First-principles data

When NbWMo2S8 (Pmm2) (-3% biaxial strain in the (010) plane, other dimensions held) is calculated with optB88-vdW, the density of states within about 0.4 eV of the Fermi level is 0.239 states/eV per atom. When NbTe4W (P21/m) is calculated with LAK, the density of states within about 0.4 eV of the Fermi level is 0.346 states/eV per atom. We ran PW91 on Si3Sn (R3m) (on the lattice of GeSi3) and found that its computed band gap is 0.00 eV. We ran EAM (force field) on AlAg (C2/m) (-0.5% biaxial strain in the (100) plane) and found that its energy relative to the unstrained cell is 0.422 meV/atom and its mean in-plane stress, positive in tension is -0.847 GPa. We ran PBE+rVV10L on ReSTe (P-6m2) and found that its density of states at the Fermi level is 0.797 states/eV per atom, its spin polarisation near the Fermi level is 12.73 % and its largest spin moment on one atom is 0.345 μB. We ran DFT-LDA on Ge5N8Si (Pm) (+0.75% biaxial strain in the (001) plane) and found that its hole mass (harmonic mean over directions) is 1.271 m_e. We ran PET-OMAD-S (machine-learned potential) on Hf6C5 (C2/m) and found that its energy of formation is -0.97 eV per atom. When Ge5N8Sn (Pm) (-1% biaxial strain in the (100) plane) is calculated with r²SCAN, the volume is 12.8 Å³ per atom. We ran MACE-MPA-0 (machine-learned potential) on MoNb2Si6 (C222) (-0.75% biaxial strain in the (001) plane) and found that its volume is 14.1 Å³ per atom. When AgCo (P-6m2) is calculated with GGA-PBE (remark: doubtful), the net moment is 0.85 μB per atom. We ran GGA-PBEsol on O3SnZn2 (Cm) and found that its mean electron mass is 0.42 electron masses. We ran HSEsol on Ce3InO (Pm-3m) and found that its computed band gap is 0.00 eV.